Computed values

At the PBEsol on r²SCAN geometries level, one impact of a neutral 5 eV O atom on non-crystalline SiO2 with F, in reconstructed form (normal incidence at 0 K, aimed 0.1 Å off the highest Si, the path missing an F 0.8 Å above the top by 0.89 Å and an Si 0.4 Å below the top by 0.10 Å, when the force on the projectile is largest) (remark: not checked against measurements; one trajectory, not a mean; a learned potential made the glass) shows an E_pot − E_pot(slab at rest, projectile at ∞) of 1.34 eV. According to r2SCAN, one impact of a neutral 50 eV Ar atom on β-Si3N4(0001) with 6.0 NH2 and 6.0 NH per nm², after 6.0 exchanges per nm² of NH2 for Cl (incident along the normal, on a line that passes 0.08 Å from H 0.7 Å above the top and 0.49 Å from N 0.1 Å below the top, slab at 0 K, at the moment of the greatest force on the projectile) (remark: not checked against measurements; one trajectory, not a mean) has an E_pot − E_pot(slab at rest, projectile at ∞) of 18.33 eV.